compound & system & functional & remark & result \\
\hline
a-SiO$_2$ with 4.1 surface OH sites per nm² & band of the antisymmetric Si-Cl stretch of Cl bonded to Si (3 modes per cell) at the reacting site after the step O-H* + Si2Cl6 → O-Si(SiCl3)Cl2* + HCl (SiCl3 = trichlorosilyl), cell area 1.5 nm² & GGA-PBEsol & not checked against measurements; one small patch, and a learned potential made the glass; the product may have lower forms; rough, from few k-points & infrared intensity (per cell, summed over both in-plane directions) 350 km/mol \\
Si(100)-2×1 saturated with one OH and one H per dimer (OH groups aligned on one side of the row) & band of the skeletal bend at N bonded to two C and Hf (mixed with the skeletal bend at Hf bonded to three N and O; 2 modes per cell) at the reacting site after the step O-H* + Hf(NEtMe)4 → O-Hf(NEtMe)3* + HNEtMe, cell area 1.2 nm² & rev-vdW-DF2 & not checked against measurements; the product may have lower forms & infrared intensity (per cell, field normal to the surface) 12 km/mol \\